{"compound": "Ge2SeTe", "system": "sheet", "method": "rMS-RPBEl", "E_vac − E_VBM [eV]": 3.97}
{"compound": "Hf4Ta4TeSe3", "space_group": "I4mm", "method": "rVV10", "V/N [A^3/atom]": 21.7}
{"compound": "CaCo2Ga3", "space_group": "Cmcm", "system": "cadmium dopant on a gallium site (9-fold site), site fraction 1/12", "method": "PBEsol", "electronic DOS in a window of about ±0.4 eV centered on the Fermi energy [states/eV per atom]": 0.729}
{"compound": "NbPd3Zn2", "space_group": "P4/mmm", "method": "PBEsol", "elastic stiffness c33 [GPa]": 223.6, "elastic stiffness c44 [GPa]": 105.9, "polycrystalline Poisson's ratio ν (Hill average)": 0.324, "polycrystalline P-wave velocity [km/s]": 5.177, "isotropic aggregate VS [km/s]": 2.640, "Debye temperature derived from elastic moduli [K]": 362.2}
{"compound": "TiCu2Al", "space_group": "P4mm", "method": "r2SCAN", "a [Å]": 3.054, "c-axis length [Å]": 17.52}
{"compound": "Ru2RhAl3", "space_group": "P-3m1", "system": "neutral Al vacancy (next to 2 Rh and 6 Ru), 36-atom cell", "method": "HSE12s", "electronic DOS in a window of about ±0.4 eV centered on the Fermi energy [states/eV per atom]": 0.383}
{"compound": "BrCl (bromine(I) chloride)", "space_group": "Cmcm", "method": "rev-vdW-DF2", "K0 [GPa]": 12}
{"compound": "MnCo2Si", "space_group": "P4/mmm", "system": "neutral vacancy on the cobalt sublattice, 32-atom simulation cell", "method": "r2SCAN+rVV10", "electronic DOS in a window of about ±0.4 eV centered on the Fermi energy [states/eV per atom]": 0.386, "net spin magnetic moment per cell [Bohr magnetons]": 37.05, "highest spin moment of any atom [Bohr magnetons]": 3.223}
{"compound": "ZrTiAs2", "space_group": "P63mc", "system": "(11-20) surface, 9.2 Å film", "method": "r2SCAN", "⟨dNN⟩ [Å]": 2.523, "film thickness (nucleus to nucleus) [Å]": 7.921, "separation of the closest pair of atoms [Å]": 2.422}
{"compound": "NbZn2Ga", "space_group": "P4/mmm", "system": "neutral vacancy on the gallium sublattice, 32-atom simulation cell", "method": "r2SCAN", "electronic DOS in a window of about ±0.4 eV centered on the Fermi energy [states/eV per atom]": 0.269}
{"compound": "CsAgZrF6", "space_group": "P312", "system": "neutral O interstitial, 27-atom cell, from the pure elements", "method": "MS-B86bl", "remark": "doubtful: it includes the strain energy of another functional's geometry", "ΔEf [eV]": 1.64}
{"compound": "Cu2PdCo4Pt", "space_group": "P4/mmm", "method": "LDA", "V/N [A^3/atom]": 11.5}